Calculated properties

Q: What does HSE06+D3 give for LiH4WNS4 (#82)?
A: The wavenumber of the lowest-lying optical phonon at the Brillouin zone centre (negative if imaginary) is -178.6 1/cm.